Calculations on ZrTi3Fe2As3 (Amm2) with PBEsol+SOC yield a mean density of states in a window of roughly ±0.4 eV centred on E_F of 0.818 states/eV per atom, a largest on-site spin moment of 1.538 μB and a max. abs. orbital moment on a single atom of 0.056 μB.

With r²SCAN, we obtain for the point defect As_Ge (site 4 of 4) in Ge4C (P-1, triclinic) (sublattice concentration 1/24) a mean density of states in a window of roughly ±0.4 eV centred on E_F of 0.104 states/eV per atom.

Calculations on Se substituting for N (next to 3 Hf and 3 Zr) in Hf3Zr4TiN8 (R-3m) (1 in 16) with r2SCAN+SOC yield a mean density of states in a window of roughly ±0.4 eV centred on E_F of 0.342 states/eV per atom.

Calculations on the point defect V_Pt (q = 0) (site 2 of 3) in Pt3SnZrSe10 (P3m1, trigonal) (calculated in a cell of 45 atoms) with rMS-RPBEl yield a mean density of states in a window of roughly ±0.4 eV centred on E_F of 0.298 states/eV per atom.

With GGA-PBEsol, we obtain for the point defect H_i (q = 0) in Co4RhNb (F-43m, cubic) (calculated in a cell of 24 atoms) a mean density of states in a window of roughly ±0.4 eV centred on E_F of 1.303 states/eV per atom, a spin polarization P close to the Fermi level of -50.02 %, a total magnetization of the cell of 21.34 μB and a largest on-site spin moment of 1.395 μB.

Calculations on Al4CuPdSc2 (Amm2, orthorhombic) with r²SCAN yield a mean density of states in a window of roughly ±0.4 eV centred on E_F of 0.330 states/eV per atom.

Calculations on the point defect In_i (q = 0) in BiIn2Pd8 (P4/mmm, tetragonal) (calculated in a cell of 33 atoms) with AM05 yield a mean density of states in a window of roughly ±0.4 eV centred on E_F of 0.374 states/eV per atom.

Calculations on Ga3AlBa6Ge2Si2 (P1, triclinic) with r²SCAN yield a mean density of states in a window of roughly ±0.4 eV centred on E_F of 0.392 states/eV per atom and a Ba3Al2GeSi–Ba3Ga2GeSi mixing energy (C2/c endmembers as reference) of -1.267 meV atom⁻¹.

Calculations on the point defect V_Si (q = 0) in WHfSi (Pnma, orthorhombic) (calculated in a cell of 24 atoms) with rev-vdW-DF2 yield a mean density of states in a window of roughly ±0.4 eV centred on E_F of 0.448 states/eV per atom.

Calculations on As substituting for Se (site 3 of 4) in TaMo3S4Se4 (P1) (1 in 8) with LDA yield a mean density of states in a window of roughly ±0.4 eV centred on E_F of 0.441 states/eV per atom.

With GGA-PBEsol, we obtain for Al substituting for Fe in Ba2FeWO6 (Fm-3m) (1 in 4) a mean density of states in a window of roughly ±0.4 eV centred on E_F of 0.191 states/eV per atom, a spin polarization P close to the Fermi level of -96.33 %, a total magnetization of the cell of 11 μB and a largest on-site spin moment of 3.488 μB.

Calculations on the point defect Al_Si (next to 2 Nb, 9 Si and 3 W) in WNb2Si6 (C222, orthorhombic) (doped with 2.08% aluminum) with r²SCAN yield a mean density of states in a window of roughly ±0.4 eV centred on E_F of 0.293 states/eV per atom.